| crystal | case | method | distance from the Pt atom to its nearest neighbour, S (charge 0) [Å] | displacement of the Pt atom from the lattice site (charge 0) [Å] | distance from the Pt atom to its nearest neighbour, S (charge -1) [Å] | displacement of the Pt atom from the lattice site (charge -1) [Å] | distance from the Pt atom to its nearest neighbour, S (charge -2) [Å] | displacement of the Pt atom from the lattice site (charge -2) [Å] |
|---|---|---|---|---|---|---|---|---|
| rhombohedral MoS2 | Pt substituting for Mo (PtMo) | DD-RSH-CAM | 2.31 | 0.60 | 2.31 | 0.66 | 2.30 | 0.68 |